1. NTa [P-62m], Mo in solid solution, rich limits set by the pure elements or spontaneous vacancies, ignoring other compounds: optB86b-vdW on r2SCAN geometries (remark: the same calculation in r2SCAN missed its lab check; may not be converged with the cell's size; this route is in doubt) activation energy for Ta-vacancy-mediated diffusion at equilibrium under Ta-rich conditions, referenced to the most stable site 6.74 eV, equilibrium activation energy for diffusion by the Ta vacancy mechanism, relative to its most stable site (N-rich limit) 4.06 eV